Computed values

## CH3C(a) → CH3(a) + C(a), NiSi2(111), Si termination
harmonic transition-state theory on RPBE//rev-vdW-DF2 results
remark: a stray imaginary mode, so a lower structure may lie near
log10 k_fwd (s⁻¹) at 200 °C: -8.6
log10 k_fwd (s⁻¹) at 300 °C: -4.6
log10 k_fwd (s⁻¹) at 400 °C: -1.9
log10 k_b (s⁻¹ per site, unit coverages) at 300 °C: -2.6

## breakdown of CH3C already adsorbed on Al/Ni-terminated NiAl(110) into CH3* and adsorbed C
harmonic transition-state theory on r²SCAN+rVV10//rev-vdW-DF2 results
remark: the same calculation in rev-vdW-DF2 missed its lab check on barriers
log10 k_fwd (s⁻¹) at 200 °C: -1.4
log10 k_fwd (s⁻¹) at 300 °C: 1.2
log10 k_fwd (s⁻¹) at 400 °C: 3.0
log10 k_b (s⁻¹ per site, unit coverages) at 300 °C: 5.3

## bond cleavage in adsorbed CH3NCH2 yielding CH3NCH* + H* on the Mo/Si termination of tetragonal MoSi2(110)
harmonic transition-state theory on r²SCAN+rVV10//rev-vdW-DF2 results
remark: the same calculation in rev-vdW-DF2 missed its lab check on barriers
log10 k_fwd (s⁻¹) at 200 °C: 7.3
log10 k_fwd (s⁻¹) at 300 °C: 8.4
log10 k_fwd (s⁻¹) at 400 °C: 9.2
log10 k_b (s⁻¹ per site, unit coverages) at 300 °C: 6.9
log10 of the reaction probability per incident gas molecule at 300 °C: 0.0

## elementary step CF3* + * → CF2* + F* on Rh(211)
harmonic transition-state theory on rev-vdW-DF2 results
remark: this method missed its lab check on barriers
log10 k_fwd (s⁻¹) at 200 °C: 10.7
log10 k_fwd (s⁻¹) at 300 °C: 11.1
log10 k_fwd (s⁻¹) at 400 °C: 11.3
log10 k_b (s⁻¹ per site, unit coverages) at 300 °C: 3.7

## surface reaction AlH(CH3)I_ads → AlHI_ads + CH3_ads on Al3Ti(110), Al termination
harmonic transition-state theory on RPBE//rev-vdW-DF2 results
log10 k_fwd (s⁻¹) at 200 °C: 7.6
log10 k_fwd (s⁻¹) at 300 °C: 8.3
log10 k_fwd (s⁻¹) at 400 °C: 8.9
log10 k_b (s⁻¹ per site, unit coverages) at 300 °C: 11.0
log10 of the reaction probability per incident gas molecule at 300 °C: 0.0

## the reaction CO2* → CO* + O* on Ir(211)
harmonic transition-state theory on RPBE//rev-vdW-DF2 results
log10 k_fwd (s⁻¹) at 200 °C: 7.0
log10 k_fwd (s⁻¹) at 300 °C: 7.9
log10 k_fwd (s⁻¹) at 400 °C: 8.6
log10 k_b (s⁻¹ per site, unit coverages) at 300 °C: -3.9
log10 of the reaction probability per incident gas molecule at 300 °C: -7.2

## elementary step CH2C(O)CHN(CH2)CH2O* + * → CH2N(CH2)CHC(CH2)O* + O* on Cu(111)
harmonic transition-state theory on rev-vdW-DF2 results
remark: this method missed its lab check on barriers
log10 k_fwd (s⁻¹) at 200 °C: 6.1
log10 k_fwd (s⁻¹) at 300 °C: 7.2
log10 k_fwd (s⁻¹) at 400 °C: 8.1
log10 k_b (s⁻¹ per site, unit coverages) at 300 °C: 11.4

## CH3CH(CH2)CH3 ligand detachment from Rh(CH3CH(CH2)CH3)(PF3)2* to give Rh(PF3)2* and CH3CH(CH2)CH3* on the Al/Rh termination of RhAl(110)
harmonic transition-state theory on optB88-vdW//rev-vdW-DF2 results
remark: the same calculation in rev-vdW-DF2 missed its lab check on barriers
log10 k_fwd (s⁻¹) at 200 °C: 7.6
log10 k_fwd (s⁻¹) at 300 °C: 8.5
log10 k_fwd (s⁻¹) at 400 °C: 9.2
log10 k_b (s⁻¹ per site, unit coverages) at 300 °C: 4.3

## the reaction Ti(CH2)* → Ti* + CH2* on Si-terminated TiSi(210) (axes b < c < a)
harmonic transition-state theory on rev-vdW-DF2 results
remark: this method missed its lab check on barriers
log10 k_fwd (s⁻¹) at 200 °C: 7.2
log10 k_fwd (s⁻¹) at 300 °C: 8.4
log10 k_fwd (s⁻¹) at 400 °C: 9.1
log10 k_b (s⁻¹ per site, unit coverages) at 300 °C: 11.3

## the reaction Ir(acac)3* → Ir(CH3C(O)CHC(CH2)O)(acac)2* + H* on Si-terminated IrSi(011) (axes b < a < c), acac: acetylacetonate
harmonic transition-state theory on optB88-vdW//rev-vdW-DF2 results
remark: the same calculation in rev-vdW-DF2 missed its lab check on barriers; the barrier may be too low, as DFT didn't follow the whole path
log10 k_fwd (s⁻¹) at 200 °C: -0.5
log10 k_fwd (s⁻¹) at 300 °C: 1.6
log10 k_fwd (s⁻¹) at 400 °C: 3.1
log10 k_b (s⁻¹ per site, unit coverages) at 300 °C: -9.1
log10 of the reaction probability per incident gas molecule at 300 °C: -1.4

## reaction Mo((CH3)3CN)2(N(CH3)2)2* → Mo(CH3C(CH2)(CH3)N)((CH3)3CN)(N(CH3)2)2* + H* on Mo(110) precovered with 3.4 C2H5 per nm², A = 1.75 nm²
harmonic transition-state theory on optB88-vdW//rev-vdW-DF2 results
remark: the same calculation in rev-vdW-DF2 missed its lab check on clean surfaces' barriers; the layer rearranges into a higher form than its reference, and a lower one may exist; may be too fast, as any rise to the separated fragments isn't counted
log10 k_fwd (s⁻¹) at 200 °C: 5.2
log10 k_fwd (s⁻¹) at 300 °C: 6.5
log10 k_fwd (s⁻¹) at 400 °C: 7.5
decadic logarithm of the reactive sticking coefficient at 300 °C in the absence of blocking by the layer: 0.0

## Si2Cl6* dissociation into SiCl2SiCl3* and Cl* on the Si-terminated C49-TiSi2(021) surface (a < c < b)
harmonic transition-state theory on r²SCAN+rVV10//rev-vdW-DF2 results
remark: the same calculation in rev-vdW-DF2 missed its lab check on barriers
log10 k_fwd (s⁻¹) at 200 °C: 6.3
log10 k_fwd (s⁻¹) at 300 °C: 7.4
log10 k_fwd (s⁻¹) at 400 °C: 8.1
log10 k_b (s⁻¹ per site, unit coverages) at 300 °C: -3.9
log10 of the reaction probability per incident gas molecule at 300 °C: -5.8